DFT results

gas-phase reaction BH2(CF3) → BH + CHF3 | CCSD(T)//PBE0-D3(BJ) (remark: not checked against measurements) | enthalpy of activation at 298 K (one step) 392.1 kJ mol⁻¹
gaseous Mo(NtBu)2F2, name: bis(tert-butylimido)difluoromolybdenum | PBE0-D3(BJ)//ωB97X-D3(BJ) (remark: not checked against measurements) | vertical IE 8.71 eV | adiabatic ionization potential 8.00 eV | vertical first electron affinity 0.09 eV | adiabatic electron affinity 1.13 eV | first VDE of the corresponding monoanion 1.87 eV
amorphous Ta<sub>2</sub>O<sub>5</sub> with 4.7 OH per 100 Å² of surface, reaction O-H* + HfCp2Me2 → O-Hf(C5H5)2Me* + CH4 (HfCp2Me2 = bis(cyclopentadienyl)dimethylhafnium), 1.27 nm² supercell | r2SCAN+rVV10 (remark: this method missed its lab check on barriers; one patch of a glass that a learned potential made; the saddle covers only part of the step; the slab has a lower form) | E<sub>TS</sub> − E<sub>IS</sub>, with the adsorbed state as initial state (IS) 0.43 eV | transition-state level, with the zero of energy at the separated reactants -0.95 eV
gaseous AlCl(SMe), name: chloro(methanethiolato)aluminium | binary-encounter-Bethe (BEB) theory on Hartree-Fock orbitals with an ωB97M-V threshold (remark: not checked against measurements) | 70 eV total electron ionisation (EI) cross-section 12.8 Å² | 100 eV total electron ionisation (EI) cross-section 12.0 Å² | 200 eV total electron ionisation (EI) cross-section 9.02 Å² | 500 eV total electron ionisation (EI) cross-section 5.07 Å² | 1000 eV total electron ionisation (EI) cross-section 3.01 Å²
gaseous Mn(CO)3, name: tricarbonylmanganese | PBE0-D3(BJ)//ωB97X-D3(BJ) (remark: not checked against measurements; the double hybrid and the other functionals disagree; a ground state's spin is unsure) | first VDE of the corresponding monoanion 1.72 eV
bare Ru(0001) versus amorphous SiO2 with 4.1 OH per nm², initial uptake of bis(ethylcyclopentadienyl)ruthenium after the inhibitor 2,2,6,6-tetramethyl-3,5-heptanedione (enol) (100 Pa; a full layer wherever it stays), precursor at 10 Pa | transition-state theory on optB88-vdW//r2SCAN+rVV10 (no better than guessing on published processes) (remark: r2SCAN+rVV10 missed its lab check on sticking probabilities; first steps on ideal surfaces, not a film's selectivity; one patch of a glass that a learned potential made; the slab has a lower form; this approach missed its lab check on selectivity; uptake on Ru(0001) is rough; uptake on SiO2 may be too low) | log10 uptake rate on Ru(0001) minus log10 uptake rate on SiO<sub>2</sub> at 250 °C 14.7 | log10 uptake rate on Ru(0001) minus log10 uptake rate on SiO<sub>2</sub> at 350 °C 12.0
gaseous Mo(SiH3)F5, name: pentafluoro(silyl)molybdenum | r2SCAN-D4//ωB97X-D3(BJ) (remark: not checked against measurements) | vertical IE 10.25 eV | adiabatic ionization energy (rearranged cation) 7.00 eV | vertical first electron affinity 2.45 eV | adiabatic electron affinity 3.31 eV | first VDE of the corresponding monoanion 3.86 eV
the reaction cyclo[CH(SiH3)CHCHCHCH]* → (Cp)* + SiH3* on Ni/Si-terminated NiSi(111) | harmonic transition-state theory on optB88-vdW//rev-vdW-DF2 (remark: the same calculation in rev-vdW-DF2 missed its lab check on barriers; a much lower path may exist; the saddle is mainly another motion than the bond's breaking) | 200 °C forward rate constant, log10(k/s⁻¹) -3.9 | 300 °C forward rate constant, log10(k/s⁻¹) -0.9 | 400 °C forward rate constant, log10(k/s⁻¹) 1.2 | base-10 logarithm of the per-site reverse rate constant in s⁻¹ at 300 °C and unit coverages -8.8 | log10 of the fraction of gas-phase collisions with the surface that lead to reaction at 300 °C -5.2
cyclo[CH(SiCl<sub>3</sub>)CHCHCHCH]* → cyclo[CH(SiCl<sub>2</sub>)CHCHCHCH]* + Cl* on Si-terminated IrSi(011) (b < a < c) | optB88-vdW//rev-vdW-DF2 (remark: not checked against measurements) | reaction energy for separately adsorbed reactants and products -1.60 eV
SiGe (F-43m) with 6.25% of the Ge atoms replaced by Tl (1.5×10²¹ cm⁻³), non-SOC calculation, ordered alloy host at its undoped r2SCAN lattice constants, periodic neutral impurity array | TASK on r2SCAN geometries (remark: not checked against measurements) | E<sub>VBM</sub> − E<sub>F</sub> of the pure host at equal hole concentration with a homogeneous compensating background charge 0.499 eV
cleavage of the Si–O bond by H<sub>2</sub>O<sub>2</sub> (O–O bond retained) in water for the Si(OSiH<sub>3</sub>)<sub>2</sub>F-OSiH<sub>3</sub> cluster model of SiO<sub>2</sub>, plus 3 explicit H2O, etchant conc. 1 M, proceeding associatively | r2SCAN-D4/SMD//B3LYP-D4 (remark: this method missed its lab check) | G(reactant complex) − G(separated reactants) at 25 °C 29.7 kJ mol⁻¹ | free-energy difference at 25 °C (first intermediate, an adduct, minus separated reactants) 48.4 kJ mol⁻¹ | free energy of the hydrogen-transfer transition state TS2 with respect to the isolated reactants at 25 °C 65.1 kJ mol⁻¹ | Gibbs free energy of the second intermediate (adduct) relative to the separated reactants at 25 °C 67.8 kJ mol⁻¹ | G(TS3, Si-O breaking) − ΣG(isolated reactants) at 25 °C 76.7 kJ mol⁻¹ | G<sub>rel</sub> of the product complex (25 °C, reference: infinitely separated reactants) 53.9 kJ mol⁻¹
amorphous HfO<sub>2</sub> with 6.7 OH per 100 Å² of surface, (cyclopentadienyl)tris(dimethylamido)hafnium adsorbed on a full inhibitor layer of pivalic acid (bound by tBuCOOH + OH* → C5H9O2* + H2O; 3.3 per nm²), 1.19 nm² supercell | transition-state theory on ωB97M-V//r2SCAN+rVV10 (remark: not checked against measurements; one patch of a glass that a learned potential made; with estimated vibrations) | base-10 logarithm of the rate constant for desorption of the intact molecule in s⁻¹ at 150 °C 11.3 | base-10 logarithm of the rate constant for desorption of the intact molecule in s⁻¹ at 250 °C 12.8
CsCl-type TlMg, r2SCAN lattice parameters and atomic positions | HSE06 + Boltzmann transport with a constant mean free path (remark: not checked against measurements) | relative resistivity change in a transverse magnetic field (orbital effect, averaged over three axes, B times mean free path of 100 T nm) 1.7 % | relative resistivity change in a transverse magnetic field (orbital effect, averaged over three axes, B times mean free path of 1000 T nm) 41 % | orbital magnetoresistance with field parallel to current (average of three axes, B times mean free path = 100 T nm) 0.77 % | orbital magnetoresistance with field parallel to current (average of three axes, B times mean free path = 1000 T nm) 14 %
the reaction Co(CO)3(NO)(g) + 6 SiH2Cl2(g) → CoSi2(s) + 4 SiHCl3(g) + 3 CO(g) + 4 H2(g) + NO(g) | ωB97M-V with measured sublimation enthalpies and rev-vdW-DF2's formation energy of the solid (remark: this method missed its lab check) | enthalpy of reaction at 298 K -1.38 eV
an extra Na atom in amorphous Nb2O5, charge +1, mean over cells | DD-PBE0 on r2SCAN geometries (remark: not checked against measurements; a learned potential made the glass) | effective migration barrier over 10 Å, measured from the lowest site 1.36 eV
loss of one F atom from adsorbed IrF<sub>6</sub> to the Ir(111) surface, leaving IrF<sub>5</sub>* and F*, at a fluorine precoverage of 9.7 atoms per nm², surface cell area 1.03 nm² | harmonic transition-state theory on optB88-vdW//rev-vdW-DF2 (remark: the same calculation in rev-vdW-DF2 missed its lab check on clean surfaces' barriers; may be too fast, as any rise to the separated fragments isn't counted) | 200 °C forward rate constant, log10(k/s⁻¹) 7.1 | 300 °C forward rate constant, log10(k/s⁻¹) 8.1 | 400 °C forward rate constant, log10(k/s⁻¹) 8.8 | log10 of the reactive sticking coefficient at 300 °C, neglecting site blocking by the layer 0.0
detachment of the CCHCHCHCH ring from Ni(cyclo[CCHCHCHCH])(CH<sub>2</sub>CHCH<sub>2</sub>)* on Ni(111), with the ring and Ni(CH<sub>2</sub>CHCH<sub>2</sub>) both remaining adsorbed | rev-vdW-DF2 (remark: this method puts whole depositions too far uphill) | reaction energy for separately adsorbed reactants and products 0.91 eV
amorphous Si3N4, reaction Si-N + H2S → Si-SH + H-N of one molecule with one Si-N bond, at one 1.65 Å bond picked for a low transition state and for a low product, with the attacked Si bonded to 4 N, and the leaving N to 3 Si at angles of 118° and 132° to the bond, in the product | r2SCAN+rVV10 (remark: a learned potential made the glass; the molecule splits at another bond first; the attacked bond doesn't fully break) | Si(attacked)–N(leaving) distance 1.77 Å | distance from the molecule-derived S to the attacked Si site 2.14 Å | S(molecule)–H(transferred) distance 2.41 Å | internuclear distance r from the migrating H to the leaving-group N 1.02 Å
methylated amorphous SiO2 (a model of SiOCH), with 2.8 Si-CH3 and 1.4 OH per nm², benzotriazole adsorbed, 1.45 nm² cell, gas at 10 Pa | transition-state theory on optB88-vdW//r2SCAN+rVV10 (remark: not checked against measurements; one patch of a glass that a learned potential made; the slab may have a lower form) | lg θ<sub>eq</sub> for molecular adsorption at 250 °C, with no reactions considered -4.2
O vacancy with 2 added F atoms near the amorphous HfO<sub>2</sub>/amorphous In<sub>2</sub>O<sub>3</sub> interface, within non-crystalline In<sub>2</sub>O<sub>3</sub>, 0.6 Å from interface no. 1 | TASK (remark: one site in one model; a metastable level in HSE06; the glass itself may hold the carrier; the same calculation in HSE06 missed its lab check) | Fermi level above the amorphous In<sub>2</sub>O<sub>3</sub> VBM at which charge states +2 and +1 have equal formation energy 0.04 eV | Fermi level above the amorphous In<sub>2</sub>O<sub>3</sub> VBM at which charge states +1 and 0 have equal formation energy 0.15 eV
reaction Mo(PhEt)2* + O* → Mo(cyclo[C(CHCH3)CHCHCHCHCH])(PhEt)* + OH* on Mo(321), PhEt: ethylbenzene | harmonic transition-state theory on rev-vdW-DF2 (remark: this method missed its lab check on barriers; close to its periodic image, so may depend on the cell's size; the barrier may be too low, as DFT didn't follow the whole path) | base-10 logarithm of the per-site reverse rate constant in s⁻¹ at 300 °C and unit coverages 1.8
MoI<sub>2</sub>/Mo<sub>3</sub>Si(110) (Si-terminated) | r2SCAN+rVV10//rev-vdW-DF2 (remark: the same calculation in rev-vdW-DF2 missed its lab check) | E<sub>form</sub> (ref. Mo(s), HI(g), H<sub>2</sub>(g)) -2.98 eV
F atom transfer from adsorbed SiF<sub>2</sub>N(CH<sub>3</sub>)<sub>2</sub> to the Si-terminated C54-TiSi<sub>2</sub>(111) surface, leaving SiFN(CH<sub>3</sub>)<sub>2</sub>* | r2SCAN+rVV10//rev-vdW-DF2 (remark: not checked against measurements) | reaction energy for separately adsorbed reactants and products 0.94 eV
TiC [Fm-3m], W migration by the interstitial mechanism | HSE06 on r2SCAN geometries (remark: not checked against measurements; a lower, disordered structure isn't counted; a hybrid on so coarse a k-mesh is unreliable in a metal) | 3D migration barrier 2.04 eV
the aqueous cleavage of the Si-N bond of Si(NH2)(OH)2-N(SiH3)2 (a cluster model of silicon nitride) by HF with H3O⁺, 3 further explicit waters, etchant at 1 mol/L, its parts already together, associative path | ωB97M-V/C-PCM//B3LYP-D4 (remark: this method missed its lab check; the change with temperature is unreliable; probably overstates the barrier, as another protonated group would leave first; ωB97M-V's Si-N barriers are far below those from measured etch rates) | log10 of the Eyring rate constant per bond (s⁻¹) at 80 °C and 1 M preassociated etchant 7.8
Ga-Zn-O in the amorphous phase (Ga:Zn at. ratio 1:5), Zn atom (bonded to 3 O; 1.90 Å from the defect) at an O vacancy (charge 0; the missing O was bonded to 4 Zn; nearest metals Zn at 1.4 Å, Zn at 1.9 Å, Zn at 1.9 Å, Ga at 3.3 Å and Zn at 3.5 Å) | r2SCAN meta-GGA (remark: such values missed their lab check; a learned potential made the glass) | ⁶⁷Zn quadrupole coupling constant (C_Q) 26.6 MHz | η (EFG) 0.14
dissociative electron capture by gaseous AcOH to give CH<sub>2</sub>C(O)OH⁻ and atomic hydrogen, parent molecule: acetic acid | CCSD(T)//ωB97X-D3(BJ) (remark: not checked against measurements) | thermochemical onset at 0 K 2.44 eV
otherwise chlorine-terminated Si(001) 2x1 surface with rebonded SB-type steps, reaction Cl* + H* → HCl(g) (recombinative desorption) at two neighbouring rebonded atoms at a step's foot (Si-Cl and Si-H), 4.73 nm² surface cell | transition-state theory on RPBE//r2SCAN+rVV10 (remark: r2SCAN+rVV10 missed its lab check on barriers; the products lie above the transition state; the saddle may be that of another motion) | log10 of the rate coefficient for crossing the barrier, in s⁻¹, at 400 °C -6.0 | log10 of the rate coefficient for crossing the barrier, in s⁻¹, at 600 °C -1.3 | log10 of the rate coefficient for crossing the barrier, in s⁻¹, at 800 °C 1.6 | log10 of the rate coefficient for crossing the barrier, in s⁻¹, at 1000 °C 3.6
the reaction NH2NH* → NH2N* + H* on Ru(0001) | optB88-vdW//rev-vdW-DF2 (remark: the same calculation in rev-vdW-DF2 missed its lab check) | E<sub>TS</sub> − E<sub>IS</sub>, with the adsorbed reactant as initial state 1.32 eV
polar Pca2₁ Hf<sub>0.5</sub>Zr<sub>0.5</sub>O<sub>2</sub> with cation-site fractions of 6.25% Ge and 6.25% Ti, zero stress, single Hf<sub>14</sub>Zr<sub>14</sub>Ge<sub>2</sub>Ti<sub>2</sub>O<sub>64</sub> SQS, single domain, axis 1 ∥ long axis, axis 3 ∥ P (fluorite reference) | HSE06 hybrid DFT (remark: not checked against measurements; the polar phase is strongly distorted; functionals disagree widely) | piezoelectric constant e<sub>33</sub> -3.11 C m⁻²
isolated Nb⁰–Re⁰ atom pair, lowest electronic state found, head-on collision, vs. center-of-mass energy | scalar-relativistic r2SCAN (remark: not checked against measurements) | closest-approach distance at 300 eV 0.939 Å | closest-approach distance at 1000 eV 0.710 Å | closest-approach distance at 3000 eV 0.523 Å
transition state of the gas-phase reaction HfCp2Cl2 + SiH3OSiOSiH3 → Hf(SiCl(OSiH3)2)Cp2Cl, singlet path; second reactant: a molecular model of a twofold Si, which is a silylene; surface modeled: silica | ωB97X-D3(BJ) | absolute value of the imaginary frequency 210 cm^-1 | sum of Hirshfeld charges on the atoms of the first reactant 0.09 e